Ge DB (back bonds: 2 Ge, 1 O) + Cl near the GeO2/Ge(001) interface, at a depth of 0.8 Å in the Ge from interface 1 by r2SCAN (remark: one site in one model; shallow levels aren't counted; a lower structure may be missing) => q for all E_F within the Ge band gap 0.00 e
H interstitial near the Ge(001) interface with HfO2, 0.2 Å into the Ge from interface 1, the upper (001) face of Ge against HfO2, bonded to 1 O at charge +1, bonded to 1 O at charge -1 by TASK (remark: one site in one model; shallow levels aren't counted; includes a wider rearrangement of the stack) => q for all E_F within the Ge band gap 1 e
dangling bond of Ge3≡Ge• type near the Ge(001)/SiO2 interface, at a depth of 1.0 Å in the Ge from interface 2 by HSE06 (remark: one site in one model; shallow levels aren't counted) => q for all E_F within the Ge band gap -1 e
vacant Ge site near the boundary between Al2O3 and a Ge(001) substrate, 7.6 Å inside the Ge from Ge/Al2O3 interface 1 (top (001) face of Ge), site with 4 bonds to Ge by r2SCAN (remark: one site in one model; shallow levels aren't counted) => q for all E_F within the Ge band gap -2 e